Computed values

compound, symmetry, case, theory, electron affinity χ [eV]
bcc Hg, -, "(001) surface plane, film thickness 3.8 Å", DFT (PBE), 3.30
wurtzite CuH, -, "(101̄0) surface plane, film thickness 12.2 Å", HSE03, 3.77
α-quartz GeO2, P3221, "(0001) surface, 5.7 Å film", DFT (PBEsol), 6.23
GaNbO₄, C2/m, "(100) surface plane, film thickness 6.0 Å", DFT (r2SCAN), 3.81
AlBN₂, -, "(112̄0) slab, around 7 Å in thickness, indices relative to the ordered structure's axes, outermost Al exchanged for In", DFT (PBE), 3.37
Ga₂GeSiO₇, Cm, "(010) surface plane, film thickness 8.2 Å", HSE06@PBE, 4.43
Si₃C₂Ge, C2, "(100) surface plane, film thickness 9.9 Å", HSE06@PBE, 4.47
PbSb2O6-type SrSb₂O₆, -, "(101̄1) surface plane, film thickness 14.0 Å", DFT (LDA), 5.11